* Ir-Co-Ni compound IrCo2Ni (P4/mmm), substitutional aluminum on the cobalt site, 1 in 16: r2SCAN+rVV10 (remark: doubtful: it includes the strain energy of another functional's geometry) ΔE_sub -1.36 eV
* BiSb5Se6Te3 (P1), neutral antimony-on-tellurium antisite defect (next to 2 Bi and 4 Sb), 30-atom cell, from the pure elements: HSE06+D3(BJ) (remark: doubtful: it includes the strain energy of another functional's geometry) formation energy 1.18 eV
* L21 YAg2In, (110) face, 4.9 Å film: r2SCAN+rVV10 density of electronic states g(E) within roughly 0.2 eV on either side of the Fermi level 0.474 states/eV per atom
* Ba-Cu-Al compound BaCu2Al (R-3m): BEEF-vdW density of electronic states g(E) within roughly 0.2 eV on either side of the Fermi level 0.527 states/eV per atom, Fermi-surface average of v_F 5.693 10⁵ m/s
* Mg4Bi3 (I-43d), Ag substituting for Mg, 12.5% Ag: r2SCAN unit-cell parameter a 8.971 angstrom, average distance from the dopant site to its 9 nearest neighbors 3.139 angstrom, ΔV_atom/V_atom -0.706 %
* UGeO4 (I41/a): PBEsol+U calculated highest occupied to lowest unoccupied eigenvalue gap 0.000 eV
* SbN2Te2 (P-1), neutral antimony vacancy defect, 35-atom cell: r2SCAN+D3(BJ) density of electronic states g(E) within roughly 0.4 eV on either side of the Fermi level 0.240 states/eV per atom
* barium tin germanide (BaSn2Ge2) (I4/mmm), (100) face, 9.8 Å film: HSEsol (remark: doubtful: it includes the strain energy of another functional's geometry) E_surf 0.41 J/m2
* Au-Ag-Zn compound AuAg5Zn6 (Cmmm), substitutional gallium on the zinc site (next to 6 Ag and 2 Au), 1 in 18: PBEsol ΔE_sub 0.14 eV
* Sc-Zr-Ga compound Sc3ZrGa12 (P4/mmm), neutral scandium vacancy defect (site 1 of 2), 32-atom cell, from the pure elements: PBEsol formation energy 2.57 eV
* Ta-W compound TaW (Fd-3m), (311) face, 7.7 Å film: EAM (force field) E_surf 2.80 J/m2
* WC-type MoP, substitutional fluorine on the phosphorus site, 5.56% F: TM density of electronic states g(E) within roughly 0.4 eV on either side of the Fermi level 0.479 states/eV per atom
* Cr3Si-type Nb3Si, substitutional palladium on the silicon site, 1 in 8: rVV10 (remark: doubtful: it includes the strain energy of another functional's geometry) ΔE_sub 0.57 eV
* MnAuO3 (P21/m), neutral H interstitial, 30-atom cell, from the pure elements: r2SCAN (remark: not the ground state) formation energy -0.46 eV
* Fe-Pd-Ni compound FePd4Ni3 (C2/m), neutral iron-on-palladium antisite defect (next to 3 Fe, 5 Ni and 4 Pd), 32-atom cell: PBEsol density of electronic states g(E) within roughly 0.4 eV on either side of the Fermi level 1.198 states/eV per atom, spin polarization ratio near the Fermi energy -48.42 %, net spin magnetisation per cell 27.46 μ_B, largest local spin magnetic moment μ_spin 3.126 μ_B
* Mg-Sc-Al compound MgSc4Al5 (P4/mmm), (110) face, 6.7 Å film: LDA vacuum work function 4.01 eV